Calculated properties

compound & symmetry & system & theory & average displacement of first-nearest-neighbor atoms away from the defect site [Å] & greatest distance moved by any host atom [Å] \\
\hline
monoclinic Y$_{6}$SiTe$_{3}$S$_{2}$ & C2/m & neutral silicon-on-tellurium antisite (Si$_{Te}$) (site 2 of 2), 36-site supercell & r2SCAN meta-GGA & -0.231 & 0.251 \\
trigonal Mg$_{3}$Zn$_{8}$Sn & P3m1 & neutral zinc vacancy (V$_{Zn}$) (site 3 of 4), 36-site supercell & r2SCAN meta-GGA & -0.084 & 0.155 \\
tetragonal Ti$_{2}$MoNi$_{9}$ & P4/mmm & neutral nickel-on-titanium antisite (Ni$_{Ti}$), 48-site supercell & r2SCAN meta-GGA & -0.015 & 0.061 \\
tetragonal MgTi$_{2}$Pt$_{2}$CuZn$_{2}$ & P$\bar{4}$m2 & neutral platinum vacancy (V$_{Pt}$) (8-fold site), 32-site supercell & r2SCAN meta-GGA & -0.106 & 0.120 \\
Ca3TlN & Pm-3m & neutral Ca-on-Tl antisite, 40-atom cell & r2SCAN meta-GGA & 0.131 & 0.131 \\
BaCdS2 & Pnma & neutral Ba vacancy, 32-atom cell & DFT (PBEsol) & 0.104 & 0.401 \\
orthorhombic CsKSb$_{3}$ & Fmmm & neutral potassium vacancy (V$_{K}$), 30-site supercell & r2SCAN meta-GGA & 0.036 & 0.111 \\
tetragonal SrMg$_{2}$InGe & I4mm & neutral magnesium-on-indium antisite (Mg$_{In}$), 25-site supercell & r2SCAN meta-GGA & 0.008 & 0.088 \\
post-perovskite NaZnF$_{3}$ & - & neutral sodium vacancy (V$_{Na}$), 30-site supercell & r2SCAN meta-GGA & 0.100 & 0.141 \\
hexagonal Ca$_{2}$Cu$_{2}$AsSb & P$\bar{6}$m2 & neutral copper vacancy (V$_{Cu}$) (next to 3 Sb), 24-site supercell & r2SCAN meta-GGA & -0.103 & 0.103 \\
tetragonal WPd$_{6}$Zn & P4/mmm & neutral palladium-on-zinc antisite (Pd$_{Zn}$), 32-site supercell & r2SCAN meta-GGA & 0.025 & 0.035 \\
Sc3As2 & Pnma & neutral As vacancy (8-fold site), 40-atom cell & r2SCAN meta-GGA & 0.010 & 0.117 \\
triclinic Ti$_{8}$ZnSb$_{2}$ & P$\bar{1}$ & neutral titanium vacancy (V$_{Ti}$) (site 2 of 4), 33-site supercell & r2SCAN meta-GGA & -0.030 & 0.187 \\
tetragonal Mg$_{2}$STe & I$\bar{4}$2d & neutral magnesium vacancy (V$_{Mg}$), 32-site supercell & HSE06 hybrid DFT & -0.173 & 0.749 \\
trigonal Sn$_{5}$Ge$_{7}$ & P3m1 & neutral germanium vacancy (V$_{Ge}$) (site 2 of 7), 36-site supercell & r2SCAN meta-GGA & -0.516 & 2.171 \\
triclinic InGaB$_{2}$As$_{4}$ & P1 & neutral gallium-on-indium antisite (Ga$_{In}$), 32-site supercell & r2SCAN meta-GGA & -0.121 & 0.150 \\
tetragonal ZrGaSe & P4/nmm & neutral selenium-on-gallium antisite (Se$_{Ga}$), 24-site supercell & r2SCAN meta-GGA & 0.080 & 0.080 \\
monoclinic Fe$_{3}$Pt$_{4}$PdNi$_{4}$ & Pm & neutral platinum-on-iron antisite (Pt$_{Fe}$) (next to 5 Ni and 7 Pt), 24-site supercell & r2SCAN meta-GGA & 0.037 & 0.080 \\
orthorhombic CdZn$_{2}$S$_{3}$ & Imm2 & neutral sulfur vacancy (V$_{S}$) (next to 1 Cd and 3 Zn), 30-site supercell & r2SCAN meta-GGA & -0.196 & 0.882 \\
YNi4As2 & P42/mnm & neutral Ni-on-As antisite, 28-atom cell & r2SCAN meta-GGA & 0.008 & 0.121 \\
Pd14SnSb & P4/mmm & neutral Sn-on-Pd antisite (site 4 of 5), 32-atom cell & r2SCAN meta-GGA & 0.011 & 0.026 \\
Cd2HgZnTe4 & Pmm2 & neutral Cd vacancy, 32-atom cell & r2SCAN meta-GGA & -0.252 & 0.297 \\
Li2RhO2F & P-3m1 & neutral Li vacancy, 54-atom cell & r2SCAN meta-GGA & 0.111 & 0.155 \\
cubic TiRhCuAl & F$\bar{4}$3m & neutral copper vacancy (V$_{Cu}$), 32-site supercell & r2SCAN meta-GGA & -0.065 & 0.133 \\
rhombohedral Y$_{5}$Sc$_{3}$Sb$_{8}$ & R$\bar{3}$m & neutral antimony vacancy (V$_{Sb}$) (next to 3 Sc and 3 Y), 32-site supercell & r2SCAN meta-GGA & 0.056 & 0.089 \\
Zn2STe & P3m1 & neutral Te vacancy (site 2 of 4), 48-atom cell & DFT (PBEsol) & -0.635 & 0.923 \\
tetragonal SrAcFeO$_{4}$ & I4mm & neutral iron vacancy (V$_{Fe}$), 35-site supercell & r2SCAN meta-GGA & 0.176 & 0.228 \\
orthorhombic CsCdZn$_{3}$As$_{3}$ & Pmm2 & neutral arsenic vacancy (V$_{As}$) (next to 2 Cd and 2 Zn), 32-site supercell & r2SCAN meta-GGA & -0.204 & 0.623 \\
tetragonal Mn$_{5}$FeNi$_{4}$ & P4/m & neutral iron-on-manganese antisite (Fe$_{Mn}$) (8-fold site), 30-site supercell & r2SCAN meta-GGA & -0.043 & 0.092 \\
rhombohedral Ni$_{3}$Cu$_{3}$S$_{8}$ & R$\bar{3}$m & neutral nickel vacancy (V$_{Ni}$), 28-site supercell & r2SCAN meta-GGA & 0.008 & 0.126 \\
tetragonal CaIn$_{2}$Bi & P4/mmm & neutral indium-on-bismuth antisite (In$_{Bi}$), 32-site supercell & r2SCAN meta-GGA & -0.043 & 0.099 \\
monoclinic Ti$_{4}$MoAl$_{3}$ & Cm & neutral molybdenum-on-aluminum antisite (Mo$_{Al}$) (next to 4 Al, 2 Mo and 6 Ti), 32-site supercell & r2SCAN meta-GGA & -0.020 & 0.095 \\